Calculated properties

Task: estimate the rev-vdW-DF2 result for the reaction HCOOH* → HCO* + OH* on Ru(10-15) precovered with 1.8 (EtCp) per nm² (1.69 nm² cell) (remark: this method missed its lab check on clean surfaces' barriers; the clean surface's cell may differ in width).
Answer: difference in gas-referenced transition-state energy between the covered and clean surfaces (covered − clean) 0.08 eV

Q: What does r2SCAN on HSE06 geometries give for a complex of vanadium incorporated on the Si sublattice and Sc incorporated on the Si sublattice in 4H-SiC (polytype: 4H, charge: -1, electron spin: 1/2, sites: quasi-cubic Si + quasi-cubic Si, symmetry: ~C1)?
A: The total spin population on the C atoms is -0.06 electrons, the total spin population on the Sc atoms is -0.01 electrons, the total spin population on the Si atoms is 0.09 electrons and the total spin population on the V atoms is 0.98 electrons.

Q: What does RPBE//r2SCAN+rVV10 give for the reaction O-H* + O-SiH2(NHtBu)* → (O)2SiH2* + tBuNH2 (later ligand exchange; following O-H* + SiH2(NHtBu)2 → O-SiH2(NHtBu)* + tBuNH2; the grafted Si is bonded to one O of the surface) on amorphous SiO2 with a surface OH concentration of 4.1 per nm² (1.45 nm² slab cell) (remark: r2SCAN+rVV10 missed its lab check on barriers; may be largely strain; one patch of a glass that a learned potential made; the path ends above the lowest product, and the step's own rise may be far lower)?
A: The maximum uphill energy along the full pathway through desorption, from any state to any later one is 0.68 eV.

Q: What does B3LYP-D4/C-PCM give for the intermediate in the aqueous oxidation of the Ge-Ge bond of Ge(GeH3)2(OH)-GeH3 (a cluster model of germanium) by H2O2 with F⁻ (3 further explicit waters, etchant at 1 mol/L, its parts already together, multistep oxidation; at this point: adduct)?
A: The r(Ge–Ge_leaving) is 2.449 Å.

Task: estimate the r2SCAN+rVV10 result for the reaction H2(g) → H* + H* (dissociative adsorption; H goes to the N rest atom and H to the In adatom) at an adatom and the nearest rest atom (bare In and bare N) on clean InN(000-1)-2×2 with In adatoms (1.30 nm² cell) (remark: this method missed its lab check on barriers).
Answer: activation energy from the adsorbed state 0.24 eV, ETS − E(separated reactants) 0.14 eV and reverse activation barrier Ea(rev) 2.84 eV

Task: estimate the r2SCAN+rVV10//rev-vdW-DF2 result for the elementary step RhCl(CO)2* → RhCl(CO)* + CO* on Rh(211) at an Al precoverage of 5.6 nm⁻² (simulation cell of 1.07 nm² in the surface plane) (remark: the same calculation in rev-vdW-DF2 missed its lab check on clean surfaces' barriers; a ligand is bound by another atom than usual; an adsorbed state may be short-lived; it may split as it lands; the slab's lower magnetic state isn't used).
Answer: activation barrier relative to the adsorbed reactant 0.07 eV

Q: What does HSE06 hybrid DFT give for Cu on Zn's site next to S on O's site in wurtzite ZnO (P63mc) (charge 0, spin 1/2, about Cs symmetry, nucleus: O with 3 Zn at 1.94 Å and 1 Cu at 2.12 Å, 2.12 Å from the atom with the most spin) (remark: rough, as it's sensitive to the k-mesh)?
A: The smallest-magnitude principal value of the ¹⁷O hyperfine tensor is -0.50 MHz, the ¹⁷O principal hyperfine coupling constant (middle by magnitude) is 2.79 MHz, the ¹⁷O HFC principal value Aii (greatest in magnitude) is 3.81 MHz and the core-polarization contribution to the ¹⁷O isotropic hyperfine coupling constant is 0.71 MHz.

Task: estimate the rev-vdW-DF2 result for Ni(dmap)2 adsorbed on Al/Ni-terminated NiAl(110) precovered with 2.4 CH3 per nm² (1.64 nm² cell, dmap: 1-dimethylamino-2-propoxide).
Answer: nearest surface Al distance from adsorbate O 1.84 Å, longest intra-adsorbate C-C bond length 1.53 Å, longest Ni-O bond length in the adsorbate 2.05 Å, d(C–O) in the adsorbate 1.43 Å, longest Ni-N bond length in the adsorbate 2.23 Å and longest C-N bond length in the adsorbate 1.49 Å

Q: What does r2SCAN meta-GGA give for an O atom (bonded to 3 In and 1 Zn; 3.57 Å from the defect) at an O vacancy (charge +2; the missing O was bonded to 2 In and 1 Zn; nearest metals Zn at 2.3 Å, In at 2.3 Å, In at 2.5 Å, Zn at 3.0 Å and Zn at 3.1 Å) in amorphous In-Zn-O with In:Zn = 5:1 (remark: such values missed their lab check; a learned potential made the glass; the sign means little, as η is near 1)?
A: The ¹⁷O quadrupole coupling C_Q (eQV_zz/h) is 3.09 MHz and the asymmetry parameter of the nuclear quadrupole interaction is 0.96.

Task: estimate the HSE06 hybrid DFT result for a complex of W incorporated on the Hf sublattice and C incorporated on the O sublattice (W_{Hf}–C_{O}) in monoclinic HfO2 (#14) (charge -2, spin 1, on the O site with 4 Hf at a mean 2.20 Å, about C1 symmetry, nucleus: Hf with 6 O at 2.08 to 2.30 Å and 1 C at 2.10 Å, 3.88 Å from the atom with the most spin).
Answer: spin density integrated over the atom's Voronoi cell 0.055 electrons, s-projected spin magnetization within the atom's PAW sphere 0.001 electrons, Np↑ − Np↓ in the atom's PAW sphere 0.002 electrons and d contribution to the site's PAW-sphere spin magnetisation 0.049 electrons

Q: What does r2SCAN on r2SCAN+rVV10 geometries give for intact adsorbed HfCp(NMe2)3 on bare β-Ga2O3(010) (coverage 0.73 per nm²) (remark: the surface is metastable, as it has a lower form; partly dissociated, with a bond stretched by over 18%; a bond of the surface opens)?
A: The vacuum level (VL) shift due to the adsorbate, referenced to the adsorbate-free surface is -0.67 eV.

Q: What does r2SCAN with a full core hole give for an O atom (neighbours Ga at 1.86 Å (which has 4 O), Ga at 2.02 Å (5 O), In at 2.24 Å (6 O), In at 2.37 Å (5 O); 3.37 Å from the defect) at an O vacancy (charge 0; the missing O was bonded to 2 Ga and 1 Zn; nearest metals Zn at 1.5 Å, Ga at 1.5 Å, Ga at 2.6 Å, In at 3.3 Å and In at 3.8 Å) in InGaZnO4 in a low-density amorphous state at 5.24 g/cm³ (smeared by 1 eV, energy axis anchored to the peak position measured for ZnO) (remark: not checked against measurements; a learned potential made the glass; includes a lasting rearrangement of the glass)?
A: The O K-edge absorption intensity at the top of peak 1 of 3 (as a cross section) is 1.00 Mb, the absolute height of the 2nd of 3 peaks in the oxygen K-edge absorption spectrum is 0.77 Mb and the photoabsorption cross-section σ at the 3rd of 3 O K-edge peaks is 0.78 Mb.

Q: What does r2SCAN-D4/SMD//B3LYP-D4 give for the aqueous cleavage of the In-N bond of In(OH)F(H2O)-NHIn(OH)2(H2O) (a cluster model of InN) by H2O2 (keeping its O-O bond) (3 further explicit waters, etchant at 1 mol/L, a path on which the metal first binds the new group) (remark: this method missed its lab check; includes the metal's uptake of water; the metal may hold too few waters; forms with a further bridge, which can be much lower, were left out)?
A: The complexation free energy at 25 °C (reactant complex minus separated reactants) is -54.2 kJ mol⁻¹, the first transition-state free energy referenced to the reactants at infinite separation (indium–oxygen bond formation, 25 °C) is -38.1 kJ mol⁻¹, the Gibbs free energy of the intermediate (bond intact, new non-water ligand on the metal) relative to the separated reactants at 25 °C is -57.6 kJ mol⁻¹, the G_rel of transition state 2 (H transfer and In–N bond rupture, 25 °C, zero at the isolated reactants) is 3.2 kJ mol⁻¹ and the free energy of the product complex with respect to the isolated reactants at 25 °C is -49.4 kJ mol⁻¹.

Task: estimate the PBE0-D3(BJ) on r2SCAN+rVV10 geometries result for the reaction Si-CH3 + HBr → Si-Br + CH4 of one molecule with one Si-CH3 bond in organosilicate glass (SiCOH) with CH3/Si = 1/3 (Si30C10O55H30 model) (attack on Si bonded to 3 O and 1 C, cleaving one 1.84 Å bond to C that carries 3 H and 1 Si, at 111°, 111° and 111° to that bond, site chosen for low product energy) (remark: the glass is a bond-switching model).
Answer: calculated HOMO–LUMO gap at Γ of the initial molecule-free cell 8.08 eV, calculated Eg(Γ) of the cell in the reactant complex 7.46 eV, calculated band gap Eg at Γ for the transition structure 4.89 eV and calculated Γ-point band gap of the product supercell 7.58 eV

Task: estimate the HSE06-D3(BJ)//r2SCAN+rVV10 with a ωB97M-V cluster correction result for the etch step Cl2(g) → Cl (held as an anion, near the surface but with no covalent bond to it) + Cl (on the site's neighbour Si and the site's own Si), with the surface's Si-Si (the named bond) parted (the first reaction of Cl2 near the Si-Si back bond of (*Ge)(*Si)SiCl2; once the site has reacted with 1 Cl2; Ge in place of one of the site's Si neighbours) on (2×1)-reconstructed Si(100) surface with each dimer atom capped by a single Cl (periodic slab with a lateral area of 1.18 nm²) (remark: r2SCAN+rVV10 missed its lab check on barriers; another bond may react more easily; includes the strain of a crowded layer).
Answer: activation energy from the adsorbed state 1.14 eV, energy of the transition state with respect to the infinitely separated reactants 0.94 eV, backward barrier 0.33 eV and effective activation energy Ea,eff (greatest rise from any state to any later state) 1.14 eV

Q: What does r2SCAN meta-GGA give for La impurity in HfC (#225) (chemical-potential range limited by precipitation of the pure elements or by vacancies forming spontaneously, without other compounds as competing phases) (remark: this method missed its lab check; this route is in doubt)?
A: The Q (V_Hf mechanism, equilibrium, Hf-rich, from the most stable site) is 10.80 eV and the C-rich equilibrium activation enthalpy of diffusion via V_Hf, with its most stable site as the zero of energy is 9.36 eV.

Task: estimate the PBE0-D3(BJ)/SMD//B3LYP-D4 with no outer waters result for the aqueous equilibrium [TeO(OH)2(H2O)] + C2H4O2 ⇌ [Te(C2H3O2)(OH)3(H2O)] (ligand, in any protonation state: acetate) (remark: not checked against measurements, and ωB97M-V/SMD's mean absolute error on binding constants is 9.3 log units).
Answer: logarithm of the equilibrium constant (log_10 K) at 25 °C 1.6

Task: estimate the DD-PBE0 on HSE06 geometries result for Fe incorporated on the Hf sublattice (Fe_{Hf}) in HfSiO4 (#141) (charge +1, spin 7/2, about C1 symmetry, nucleus: O with 1 Si at 1.63 Å, 1 Fe at 2.03 Å and 1 Hf at 2.13 Å, 2.03 Å from the atom with the most spin).
Answer: isotropic part of the ¹⁷O hyperfine tensor -8.14 MHz, electron–nuclear dipolar coupling constant T for ¹⁷O (A∥ = A_iso + 2T) -2.78 MHz, oxygen-17 quadrupole coupling constant (QCC) 3.09 MHz and spin density integrated over the atom's Voronoi cell 0.123 electrons

Q: What does r2SCAN ΔSCF on r2SCAN+rVV10 geometries give for a surface Zr atom (bonded to 6 O, and to F of the adsorbate; 1.4 Å below the adsorbate-free surface's top heavy atom; one of 2 alike) beside intact adsorbed SiF4 on ZrO2(-111) (monoclinic, clean surface) (adsorbed at an areal density of 0.75/nm²) (remark: its lab check passed, but had no case like this; its calibration, in a metal, may not carry over; at best metastable, as a reacted form is lower; less sure for a transition metal in a compound)?
A: The Zr 3d5/2 binding energy (referenced to the vacuum level of the adsorbate-free surface, calibrated to one measured line) is 186.91 eV.

Task: estimate the PBEsol ΔSCF on r2SCAN geometries result for a complex of a missing In atom and Se incorporated on the P sublattice (v_{In}–Se_{P}) in InP (charge -2, atom: Se with 3 In at 2.65 Å, part of the defect) (remark: such values missed their lab check, which had only other elements; one k-point can split like atoms by about 0.3 eV).
Answer: ΔEB(Se 3d) relative to Se_P (q = +1) -1.09 eV

Q: What does DFT (PBEsol) give for diffusion of the Ti vacancy along the (113) twin boundary in C54 TiSi2 (with a the shortest axis and c the longest) (remark: not checked against measurements; may depend on the cell's width)?
A: The in-plane diffusion barrier normal to [1-10] is 3.00 eV, the migration barrier along the easiest direction, referenced to bulk is -0.84 eV and the migration barrier in the easiest direction minus the bulk's, plus the segregation energy is -2.47 eV.

Q: What does r2SCAN meta-GGA give for a Zn atom (bonded to 4 O; 3.40 Å from the defect) at interstitial H (charge -1; as H on metal; nearest metals In at 1.9 Å, Zn at 2.0 Å, In at 2.2 Å, In at 3.2 Å and In at 3.2 Å) in amorphous In-Zn-O with In:Zn = 1:2 (remark: such values missed their lab check; a learned potential made the glass; usually not the lowest form at this charge)?
A: The ⁶⁷Zn NMR quadrupolar coupling parameter C_Q is 4.9 MHz and the asymmetry parameter of the nuclear quadrupole interaction is 0.74.

Q: What does HSE06 hybrid DFT give for interstitial C near the interface of SiO2 on 4H-SiC(11-20) (6.3 Å into the 4H-SiC from interface 2, bonded to 1 C + 2 Si at charge +2, bonded to 1 C + 3 Si at charge -2) (remark: one site in one model; this method missed its lab check)?
A: The position of the +2/+1 charge transition level relative to the valence-band maximum of 4H-SiC is 0.90 eV, the +2/+1 defect level measured down from the conduction-band bottom of 4H-SiC is 2.23 eV, the Et − Ev (+2/+1), a-SiO2 is 3.04 eV, the energy from the +2/+1 transition level up to the amorphous SiO2 CBM is 4.44 eV, the position of the +1/0 charge transition level relative to the valence-band maximum of 4H-SiC is 1.60 eV and the +1/0 defect level measured down from the conduction-band bottom of 4H-SiC is 1.53 eV.

Q: What does HSE06 hybrid DFT give for a complex of Mg incorporated on the Al sublattice and Ga incorporated on the Al sublattice (Mg_{Al}–Ga_{Al}) in theta-Al2O3 (charge 0, spin 1/2, on the Al site with 4 O at a mean 1.77 Å and the Al site with 6 O at a mean 1.93 Å, about C1 symmetry, nucleus: Mg with 6 O at 1.96 to 2.13 Å, part of the defect, 2.13 Å from the atom with the most spin) (remark: HSE06, which gave the structure, may spread the hole too far; the isotropic part lacks core polarization)?
A: The isotropic hyperfine constant a(²⁵Mg) is 1.78 MHz and the anisotropic ²⁵Mg hyperfine coupling constant b (A∥ = a + 2b) is -0.26 MHz.

Task: estimate the r2SCAN meta-GGA result for an In atom (neighbours O at 2.11, 2.18, 2.28, 2.31, 2.35, 2.43 and 2.58 Å; nearest metal In at 3.03 Å; 4.6 Å from the defect) at an O vacancy (charge +1; the missing O was bonded to 2 In and 1 Ga; nearest metals In at 1.8 Å, In at 2.2 Å, Ga at 2.8 Å, In at 3.2 Å and In at 3.5 Å) in a-InGaZnO (In:Ga:Zn = 10:1:1) (remark: a learned potential made the glass; it may ionize in a larger cell; this form is never the stable one in HSE06).
Answer: s-projected atomic spin population (PAW sphere) 0.002 electrons, np↑ − np↓ within the atomic PAW sphere 0.000 electrons and net spin of d character in the atom's projector augmented-wave sphere 0.000 electrons

Q: What does r2SCAN+rVV10//rev-vdW-DF2 give for SiH2I2/TaSi2(10-12) (Si termination, N(CH3)2 precoverage 3.9 nm⁻²) (simulation cell of 1.53 nm² in the surface plane) (remark: the same calculation in rev-vdW-DF2 missed its lab check on clean surfaces; an adsorbed state may be short-lived; it may split as it lands; it binds differently on the clean surface)?
A: The shift in adsorption energy vs. the clean surface (positive if weaker) is 0.72 eV.

Q: What does RPBE on r2SCAN geometries give for Pd migration by the vacancy mechanism in HfN (Fm-3m) (on Hf's site, paired with a vacancy of Hf) (remark: not checked against measurements)?
A: The Eb(solute–vacancy), with Eb > 0 for attraction is 0.11 eV.

Task: estimate the r2SCAN+rVV10 result for the reaction Hf-O + H2 → Hf-H + H-O of one molecule with one Hf-O bond in La2Hf2O7 (amorphous) (at one 2.15 Å bond picked for a low transition state and for a low product, with the attacked Hf bonded to 6 O, and the leaving O to 2 Hf and 2 La at angles of 90°, 123° and 126° to the bond) (remark: this method missed its lab check on reaction energies; a learned potential made the glass; other bonds change too; the search is unsure in glasses with a metal; the energy may include a settling of the glass).
Answer: ΔG_rxn (25 °C, each gas at 1 bar) 0.50 eV, ΔG_rxn (400 °C, each gas at 1 bar) 1.01 eV and ΔG_rxn (900 °C, each gas at 1 bar) 1.68 eV

Q: What does a mean-field microkinetic model on rev-vdW-DF2 (worse than guessing on published processes) give for thermal ALD of Co on Co(0001) from Co(CH2CHCH2)(CO)3, then O3 (doses: 10 Pa for 2 s then 100 Pa for 10 s, with 5 s purges) (remark: this model missed its lab check; the growth of metal is probably false, as such processes give oxides; may miss an oxide, with no Hubbard U; the model has no sink for the precursor's carbon, so any that stays limits growth; no sign that the precursor is stable; saturation is unsure, as dense layers rebuild the surface; rests on which adsorbates are assumed to crowd each other; the precursor may go on decomposing, so the real window may end far lower; the film may be impure)?
A: The ALD window upper limit (scan range 50–400 °C) is 400 °C.

Q: What does binary-encounter-Bethe (BEB) theory on G0W0 levels//ωB97X-D3(BJ) give for gaseous Ir(allyl)2 (name: bis(allyl)iridium) (remark: not checked against measurements)?
A: The maximum total EI cross section is 24.9 Å² and the electron impact energy at maximum σ_ion is 68 eV.

Task: estimate the LAK on r2SCAN geometries result for an O atom (bonded to 2 In and 1 Ga at 1.81 to 2.13 Å) in a-InGaZnO (In:Ga:Zn = 1:1:2) (quenched, defect-free, sample ID 7) (remark: such values missed their lab check; a learned potential made the glass).
Answer: ¹⁷O quadrupole coupling C_Q (eQV_zz/h) 3.99 MHz

Q: What does r2SCAN+rVV10//rev-vdW-DF2 give for the reaction TiCpCl3* → Ti(cyclo[CCHCHCHCH])Cl3* + H* on Al-terminated γ-TiAl(110) precovered with 6.6 H per nm² (1.37 nm² cell) (remark: the same calculation in rev-vdW-DF2 missed its lab check on clean surfaces' barriers; the layer has a lower arrangement that the search missed; the energy of spin polarization is rev-vdW-DF2's; counts from the reactant's rearranged layer; the top may be too high, as its layer is in a higher form than the reactant's; the slab's lower magnetic state isn't used; it binds differently on the clean surface)?
A: The difference in gas-referenced transition-state energy between the covered and clean surfaces (covered − clean) is -0.65 eV.